Within HSE06 on r²SCAN geometries, an O atom (bonded to 1 In, 1 Ga and 2 Zn at 1.85 to 2.16 Å) in low-density amorphous InGaZnO4 (5.24 g/cm³) (melt-quench model no. 2, without defects) (remark: such values missed their lab check; a learned potential made the glass; the sign means little, as η is near 1) is found to have a C_Q(¹⁷O) of 2.78 MHz.